When the reaction Ru(dmbd)(CO)3(g) + 3 N2H4(g) → Ru(s) + 6 HCN(g) + 3 CO(g) + 8 H2(g) (dmbd: 2,3-dimethylbutadiene) is calculated with RPBE//rev-vdW-DF2 (remark: this method missed its lab check, putting depositions too far uphill), the reaction energy (electronic) is 9.13 eV, the free energy change of the reaction at 200 °C, 1 bar of each gas is -1.78 eV, the free energy change of the reaction at 300 °C, 1 bar of each gas is -3.58 eV and the free energy change of the reaction at 400 °C, 1 bar of each gas is -5.39 eV. When a Ga atom (neighbours O at 1.79, 1.89 and 1.90 Å; H at 1.62 Å; nearest metal Zn at 3.10 Å; 1.62 Å from the defect) at an O vacancy holding two H (charge 0; as two H on metals; the missing O was bonded to 1 Ga and 3 Zn; nearest metals Ga at 1.9 Å, Zn at 2.0 Å, Zn at 2.0 Å, Zn at 2.3 Å and Ga at 3.4 Å) in amorphous In-Ga-Zn oxide (In:Ga:Zn = 1:3:6) is calculated with LAK ΔSCF on r2SCAN geometries (remark: not checked against measurements; a learned potential made the glass), the ΔBE(Ga 2p) relative to the Ga mean in the defect-free film is 0.09 eV. When an isolated pair of neutral Mn and Cd atoms (lowest electronic state found, relative to the separate atoms) is calculated with scalar-relativistic ωB97M-V (remark: not checked against measurements), the E_int at R = 0.3 Å is 7751.1 eV, the E_int at R = 0.35 Å is 5214.5 eV, the E_int at R = 0.4 Å is 3635.8 eV, the E_int at R = 0.45 Å is 2619.0 eV, the E_int at R = 0.5 Å is 1936.0 eV and the E_int at R = 0.6 Å is 1043.5 eV. When polar orthorhombic (Pca21) ZrO2 with Sb on 18.8% of the cation sites and compensating vacancies on 4.69% of the O sites (stress-free, one quasi-random Zr26Sb6O61 cell, uniform polarization reversal with oxygen crossing the cation planes, through Pbcm) is calculated with LDA (remark: the same calculation in r2SCAN+rVV10 missed its lab check; real films switch at far lower fields), the Ec (intrinsic, max. path slope, forward) is 17.2 MV/cm and the intrinsic coercive field from the maximum slope of the switching path, backward is 10.3 MV/cm. When a single Cu adatom on a monolayer of Cu adopting the in-plane lattice of Rh(111) is calculated with PBEsol (remark: the added element's arrangement is assumed), the adatom–Cu bond length (shortest) at the lowest-barrier diffusion transition state is 2.28 angstrom, the adatom z coordinate at the saddle point of the easiest hop, with the clean surface's topmost atom at z = 0 is 1.69 angstrom, the Bader charge at the transition state for the most favourable hop is 0.00 e and the size of the adatom's Hirshfeld spin moment at the activated state of the easiest hop is 0.00 μ_B. When a free-standing (001) film of 6 cation layers cut from tetragonal (P42/nmc) HfO2 (indexed on a 3.6 × 3.6 × 5.2 Å cell, with 2 × (O replaced by NH) on each face per 25 Å² cell) is calculated with one-shot HSE06 on r2SCAN+rVV10 orbitals and geometries (remark: not checked against measurements; it may have no barrier to the lower form; sensitive to the arrangement of H; only metastable), the shift in bulk-based ionization potential from the bare-slab value (averaged over both surfaces) is -1.86 eV. When the gas-phase dissociative ionization e⁻ + HiPr-amd → (CH3)2CHNHC(CH3)NC(CH3)2 + H⁺ + 2 e⁻ (parent molecule: N,N'-diisopropylacetamidine) is calculated with PBE0-D3(BJ)//ωB97X-D3(BJ), the thermochemical onset at 0 K is 17.12 eV. When gaseous CClBr3 (name: tribromochloromethane) is calculated with ωB97M-V//ωB97X-D3(BJ) (remark: not checked against measurements), the vertical electron affinity is 0.41 eV, the AEA is 1.45 eV and the negative-ion vertical detachment energy is 2.92 eV. We ran dielectric-dependent r2SCAN hybrid on r2SCAN geometries on the Shockley partial of 30° character in cadmium telluride (#216) (b = 1/6⟨112⟩, line direction ⟨110⟩, slip plane (111), lowest-energy core found, periodic dislocation dipole, core separation 22 Å) (remark: not checked against measurements) and found that its total energy per unit length of dislocation line, E_core + Eel + ESF, Cd/Te core average is 0.211 eV/Å. We ran transition-state theory on ωB97M-V//PBE0-D3(BJ) on the gas-phase reaction Ga(OMe)3 + NH3 → Ga(NH2)(OMe)2 + MeOH (remark: not checked against measurements; the saddle lies below the separated products; the reactants first form a complex; the barrier from the reactants' complex may be much higher) and found that its log10(k_obs/s⁻¹) under pseudo-first-order conditions, 100 Pa co-reactant, 200 °C is 4.7, its log10(k_obs/s⁻¹) under pseudo-first-order conditions, 100 Pa co-reactant, 300 °C is 4.3 and its log10(k_obs/s⁻¹) under pseudo-first-order conditions, 100 Pa co-reactant, 400 °C is 4.1. When the reaction Al-O + CH3OH → Al-OCH3 + H-O of one molecule with one Al-O bond in amorphous-phase Al2O3 (at one 1.91 Å bond picked as typical, with the attacked Al bonded to 5 O, and the leaving O to 4 Al at angles of 91°, 92° and 156° to the bond, with the molecule beside it, before it reacts) is calculated with r2SCAN+rVV10 (remark: a learned potential made the glass; other bonds change too), the q_Bader(attacked Al) is 2.52 e, the Bader charge of the leaving oxygen is -1.67 e, the Bader charge on the O atom of the molecule is -1.29 e and the q_Bader(transferred H) is 0.66 e. We ran HSE06-D3(BJ) on r2SCAN+rVV10 geometries on an AbC BcA-stacked parallel SnSe2-on-HfSe2 heterobilayer (sites labeled bottom to top, uppercase for anions and lowercase for cations, strained to the same lattice parameter) (remark: not checked against measurements; sensitive to the layer spacing, which this method didn't relax) and found that its stacking energy relative to AbC AbC is 24.59 meV per unit cell.